DFT results

Compound  Space group  Functional  Reflectance (450 nm) [%]  Reflectance (550 nm) [%]  Reflectance (633 nm) [%]  Reflectance (650 nm) [%]
orthorhombic Pd3MgCa3  Cmcm  r2SCAN meta-GGA  42  52  62  64
tetragonal RuLaGe  I4/mmm  r2SCAN meta-GGA  54  51  52  51
Pd4SbAs  Cmc21  r2SCAN meta-GGA  55  56  60  60
orthorhombic Ti4Hf3As4  Immm  r2SCAN meta-GGA  48  52  51  52
quaternary Heusler SnNiCoMn  F-43m  r2SCAN meta-GGA  40  50  53  52
SrCaIrGa  R3m  r2SCAN+rVV10  52  49  39  41
La2Ni2GeP  P-6m2  r2SCAN meta-GGA  41  43  44  43
monoclinic Al2Au3Ag2  C2/m  r2SCAN meta-GGA  69  64  62  62